{"formula": "Pb3PtSeTe3", "sg": "R3m", "xc": "r²SCAN+rVV10", "volume [Å³ per atom]": 29}
{"formula": "As3Ga7N2P2", "sg": "R3m", "case": "+0.75% biaxial strain in the (0001) plane", "xc": "GFN1-xTB (tight binding)", "volume [Å³ per atom]": 21}
{"formula": "K2MgSnTe4", "sg": "I-42m", "xc": "DFT-r2SCAN", "calculated band gap [eV]": 1.3}
{"formula": "PdZn2", "sg": "Fm-3m", "case": "on the lattice of PdAl2", "xc": "WC", "density of states within about 0.2 eV of the Fermi level [states/eV per atom]": 0.312, "mean Fermi velocity [10⁵ m/s]": 10.89}